AgO (P21/c); HSE06 hybrid DFT; lattice thermal conductivity along the a axis at 300 K from the Boltzmann transport equation with HSE06 10.40 W m⁻¹ K⁻¹; lattice thermal conductivity κ_b at 300 K from HSE06 BTE calculations 6.66 W m⁻¹ K⁻¹; lattice thermal cond. κ_latt ∥ c (T = 300 K, HSE06, Boltzmann eq.) 12.03 W m⁻¹ K⁻¹; Λ_50 at 300 K (phonon BTE, HSE06) 21.1 nm; Tr(κ_L)/3 of the isotope-pure crystal at 300 K from the phonon Boltzmann equation with HSE06 9.51 W m⁻¹ K⁻¹; relative contribution of four-phonon processes to the scattering of heat-carrying modes at 300 K, from the Boltzmann transport equation with HSE06 16.8 %
CuSiAsS (R3m), carriers: holes, per-atom: 0.1; r2SCAN meta-GGA; superconducting critical temperature T_c at a hole concentration of 0.1 per atom in r2SCAN 0.0 K; superconducting T_c from an anisotropic r2SCAN calculation at a hole concentration of 0.1 per atom 0.0 K; EPC constant λ at a p-type doping level of 0.1 holes/atom (r2SCAN) 0.15; ω_log (r2SCAN, 0.1 holes/atom) 16.2 meV
orthorhombic K2AuSb (#63); r2SCAN meta-GGA; D_calc 4.85 g/cm³; energy above the lowest-energy combination of other phases -42 meV/atom; cohesive energy (E_coh) 2.54 eV/atom
ZnAl2O4 spinel; HSE06 hybrid DFT; lattice thermal conductivity along the a axis at 300 K from the Boltzmann transport equation with HSE06 29.47 W m⁻¹ K⁻¹; lattice thermal conductivity κ_b at 300 K from HSE06 BTE calculations 29.47 W m⁻¹ K⁻¹; lattice thermal cond. κ_latt ∥ c (T = 300 K, HSE06, Boltzmann eq.) 29.47 W m⁻¹ K⁻¹; Λ_50 at 300 K (phonon BTE, HSE06) 114.7 nm; Tr(κ_L)/3 of the isotope-pure crystal at 300 K from the phonon Boltzmann equation with HSE06 30.34 W m⁻¹ K⁻¹; relative contribution of four-phonon processes to the scattering of heat-carrying modes at 300 K, from the Boltzmann transport equation with HSE06 2.6 %; vs experiment: thermal conductivity = 27.3 W/(m K) (ceramic, 97.0% dense, xenon flash)